DFT results

Task: estimate the rev-vdW-DF2//r2SCAN+rVV10 result for the removal of one surface atom as CuBr(g) on copper (111) surface, bare before adsorption, with 18.2 × 10¹⁴ Br atoms/cm² adsorbed (0.66 nm² slab cell) (remark: not checked against measurements; a rebuilt layer, which a real surface needn't reach; an upper bound).
Answer: removal energy of the most easily removed site found, with surface species providing any ligands 1.97 eV

Q: What does rev-vdW-DF2//r2SCAN+rVV10 give for the removal of one surface atom as GeF2(g) on initially unpassivated, dimerized germanium (100) in the buckled p(2×2) structure, after taking up 6.3 HF per nm² by adsorption (1.28 nm² slab cell) (remark: not checked against measurements; a rebuilt layer, which a real surface needn't reach; an upper bound)?
A: The removal energy of the most easily removed site found, with surface species providing any ligands is 1.67 eV.

Q: What does RPBE//r2SCAN+rVV10 give for the removal of one surface atom as SiH(g) on H-covered Si(100) at 1.7 H atoms/nm², starting from the clean p(2×2) buckled-dimer surface (1.18 nm² slab cell) (remark: not checked against measurements; an upper bound)?
A: The removal energy of the most easily removed site found, with surface species providing any ligands is 5.97 eV.

Task: estimate the rev-vdW-DF2//r2SCAN+rVV10 result for the removal of one surface atom as H2O(g) on initially clean (0001) facet of α-phase Al2O3 with HF adsorbed to a surface density of 15.3 × 10¹⁴ molecules/cm² (1.37 nm² slab cell) (remark: not checked against measurements; a rebuilt layer, which a real surface needn't reach; an upper bound).
Answer: removal energy of the most easily removed site found, with surface species providing any ligands 2.49 eV

Q: What does r2SCAN+rVV10 give for the removal of one surface atom as NH3(g) on restructured a-Si3N4 with NH2 and NH groups after adsorption of 6.9 HF molecules per nm² (1.16 nm² slab cell) (remark: not checked against measurements; a rebuilt layer, which a real surface needn't reach; an upper bound; one patch of a glass that a learned potential made)?
A: The removal energy of the most easily removed site found, with surface species providing any ligands is 0.50 eV.

Task: estimate the r2SCAN+rVV10 result for the removal of one surface atom as H2O(g) on initially clean MgO(100) with 2.8 adsorbed HF molecules per nm² (1.41 nm² slab cell) (remark: not checked against measurements; a rebuilt layer, which a real surface needn't reach; an upper bound).
Answer: removal energy of the most easily removed site found, with surface species providing any ligands 2.15 eV

Task: estimate the r2SCAN+rVV10 result for the removal of one surface atom as H2O(g) on hydroxylated rutile SnO2(110), with 4.7 terminal OH and 4.7 bridging OH per nm², after adsorbing 1.6 HF per nm² (1.29 nm² slab cell) (remark: not checked against measurements; an upper bound; sensitive to the slab's thickness).
Answer: removal energy of the most easily removed site found, with surface species providing any ligands 0.82 eV

Task: estimate the HSE06//r2SCAN+rVV10 result for the removal of one surface atom as H2O(g) on rearranged, initially bare monoclinic HfO2(001) surface at an adsorbed HBr coverage of 8.5 nm⁻² (1.05 nm² slab cell) (remark: not checked against measurements; a rebuilt layer, which a real surface needn't reach; an upper bound).
Answer: removal energy of the most easily removed site found, with surface species providing any ligands 1.40 eV

Q: What does RPBE//r2SCAN+rVV10 give for the removal of one surface atom as H2O(g) on rearranged fluorinated (10-10)-oriented wurtzite ZnO surface with F, after adsorption of 3.0 × 10¹⁴ HF molecules/cm² (1.34 nm² slab cell) (remark: not checked against measurements; a rebuilt layer, which a real surface needn't reach; an upper bound)?
A: The removal energy of the most easily removed site found, with surface species providing any ligands is 1.32 eV.

Q: What does RPBE//r2SCAN+rVV10 give for the removal of one surface atom as InBr3(g) on otherwise bare amorphous InGaZnO4 slab carrying 6.0 adsorbed HBr per nm² (1.16 nm² slab cell) (remark: not checked against measurements; a rebuilt layer, which a real surface needn't reach; an upper bound; one patch of a glass that a learned potential made)?
A: The removal energy of the most easily removed site found, with surface species providing any ligands is 0.99 eV.

Q: What does rev-vdW-DF2//r2SCAN+rVV10 give for the removal of one surface atom as CF2(g) on F-covered diamond(100) at 7.9 F atoms/nm², starting from the clean (2×1) symmetric-dimer surface (1.01 nm² slab cell) (remark: not checked against measurements; an upper bound; r2SCAN+rVV10's magnetism here may be an artefact)?
A: The removal energy of the most easily removed site found, with surface species providing any ligands is 8.20 eV.

Task: estimate the rev-vdW-DF2//r2SCAN+rVV10 result for the removal of one surface atom as SiHCl2(g) on 4H-SiC(0001), with one H on each top Si atom, after adsorbing 4.1 HCl per nm² (0.98 nm² slab cell) (remark: not checked against measurements; a rebuilt layer, which a real surface needn't reach; an upper bound; on the hexagonally stacked one of this polytype's two terraces).
Answer: removal energy of the most easily removed site found, with surface species providing any ligands 3.86 eV

Q: What does HSE06//r2SCAN+rVV10 give for the removal of one surface atom as InBr3(g) on initially bare C-type (bixbyite) In2O3(111) after 2-for-1 substitution of Br for O at 1.7 O sites per square nanometer (1.78 nm² slab cell) (remark: not checked against measurements; an upper bound)?
A: The removal energy of the most easily removed site found, with surface species providing any ligands is 4.11 eV.

Q: What does rev-vdW-DF2//r2SCAN+rVV10 give for the removal of one surface atom as GaF3(g) on initially clean GaAs(110) with 8.9 adsorbed HF molecules per nm² (1.35 nm² slab cell) (remark: not checked against measurements; an upper bound)?
A: The removal energy of the most easily removed site found, with surface species providing any ligands is 3.52 eV.

Task: estimate the rev-vdW-DF2//r2SCAN+rVV10 result for the removal of one surface atom as SiH4(g) on rearranged form of bare C54-TiSi2(001), after adsorbing 7.7 H per nm² (1.57 nm² cell) (remark: not checked against measurements; a rebuilt layer, which a real surface needn't reach; an upper bound).
Answer: removal energy of the most easily removed site found, with surface species providing any ligands 1.76 eV

Task: estimate the RPBE//r2SCAN+rVV10 result for the removal of one surface atom as RuO3(g) on initially bare Ru(0001), after adsorbing 23.8 O per nm² (0.76 nm² cell) (remark: not checked against measurements; a rebuilt layer, which a real surface needn't reach; an upper bound; r2SCAN+rVV10's magnetism here may be an artefact).
Answer: removal energy of the most easily removed site found, with surface species providing any ligands 1.52 eV

Task: estimate the r2SCAN+rVV10 result for the removal of one surface atom as MoF3(g) on Mo(110), with half a layer of O in threefold hollows (2×1), after adsorbing 10.7 F per nm² (1.12 nm² cell) (remark: not checked against measurements; a rebuilt layer, which a real surface needn't reach; an upper bound).
Answer: removal energy of the most easily removed site found, with surface species providing any ligands 2.53 eV

Q: What does RPBE//r2SCAN+rVV10 give for the removal of one surface atom as SiF2(g) on Si0.5Ge0.5(100)-(2×1), each dimer atom carrying one H, after 1.6 HF per nm² have adsorbed (1.23 nm² slab cell) (remark: not checked against measurements; a rebuilt layer, which a real surface needn't reach; an upper bound; one random arrangement of the alloy)?
A: The removal energy of the most easily removed site found, with surface species providing any ligands is 2.02 eV.

Q: What does rev-vdW-DF2//r2SCAN+rVV10 give for the removal of one surface atom as AlCl3(g) on aluminum (100) surface, bare before adsorption, with 6.3 × 10¹⁴ Cl atoms/cm² adsorbed (1.27 nm² slab cell) (remark: not checked against measurements; a rebuilt layer, which a real surface needn't reach; an upper bound)?
A: The removal energy of the most easily removed site found, with surface species providing any ligands is 1.22 eV.

Task: estimate the HSE06//r2SCAN+rVV10 result for the removal of one surface atom as H2O(g) on rearranged amorphous SiO2 surface with free OH at an adsorbed HCl coverage of 0.7 nm⁻² (1.45 nm² slab cell) (remark: not checked against measurements; a rebuilt layer, which a real surface needn't reach; an upper bound; one patch of a glass that a learned potential made).
Answer: removal energy of the most easily removed site found, with surface species providing any ligands 4.51 eV

Task: estimate the r2SCAN+rVV10 result for the removal of one surface atom as PtI2(g) on platinum (111) surface, bare before adsorption, with 7.5 × 10¹⁴ I atoms/cm² adsorbed (0.80 nm² slab cell) (remark: not checked against measurements; a rebuilt layer, which a real surface needn't reach; an upper bound).
Answer: removal energy of the most easily removed site found, with surface species providing any ligands 3.52 eV

Q: What does RPBE//r2SCAN+rVV10 give for the removal of one surface atom as Ag(g) on silver (111) surface, bare before adsorption, with 3.5 × 10¹⁴ Cl atoms/cm² adsorbed (0.86 nm² slab cell) (remark: not checked against measurements; an upper bound)?
A: The removal energy of the most easily removed site found, with surface species providing any ligands is 2.18 eV.

Q: What does rev-vdW-DF2//r2SCAN+rVV10 give for the removal of one surface atom as Ni(g) on originally adsorbate-free NiSi(010) (space group setting Pnma, shortest cell edge b) after an uptake of 10.6 Br atoms/nm² (1.13 nm² slab cell) (remark: not checked against measurements; a rebuilt layer, which a real surface needn't reach; an upper bound; the starting surface has a lower form)?
A: The removal energy of the most easily removed site found, with surface species providing any ligands is 5.56 eV.

Task: estimate the rev-vdW-DF2//r2SCAN+rVV10 result for the removal of one surface atom as TiCl4(g) on Cl adsorbed on clean TiN(100), coverage 16.8 nm⁻² (0.71 nm² slab cell) (remark: not checked against measurements; a rebuilt layer, which a real surface needn't reach; an upper bound; the slab may be too thin).
Answer: removal energy of the most easily removed site found, with surface species providing any ligands 0.38 eV